First-principles data

With DFT (PBEsol), we obtain for H diffusion along the coincidence interface of Ru(0001) with Ta-terminated WC-type TaN(0001) (16:13 lattice match, 13.9° rotation, strains of 2.2% and 2.2% in TaN) (remark: the same calculation in r2SCAN missed its lab check; an idealized interface) an energy difference between substitutional H and the most stable state of H there of 1.47 eV and a relative energy of interstitial H, referenced to the most stable H state there of 0.00 eV. With r2SCAN+rVV10, we obtain for H diffusion along the coincidence interface of Cu(111) with two sheets of graphene (supercell with 12:13 surface unit cells, rotation angle 16.1°, in-plane strains in graphene of -1.5% and -1.5%) (remark: the same calculation in r2SCAN missed its lab check; an idealized interface) an energy difference between substitutional H and the most stable state of H there of 1.03 eV and a relative energy of interstitial H, referenced to the most stable H state there of 0.00 eV. With RPBE, we obtain for H diffusion along the coincidence interface of Ru(0001) with Ti(0001) (matched at 16:13 surface cells, rotated by 13.9°, Ti strained by 2.2% and 2.2%) (remark: the same calculation in r2SCAN missed its lab check; an idealized interface; metastable, as the host can rebuild around the defect) an energy difference between substitutional H and the most stable state of H there of 2.01 eV. With r2SCAN meta-GGA, we obtain for hydrogen diffusion along the CSL heterointerface of Cu(111) and N-terminated TaN(0001) in the WC structure (4:3 lattice match, 30° rotation, strains of -0.6% and -0.6% in TaN) (remark: this method missed its lab check; an idealized interface) an energy difference between substitutional H and the most stable state of H there of 0.00 eV and a relative energy of interstitial H, referenced to the most stable H state there of 0.56 eV.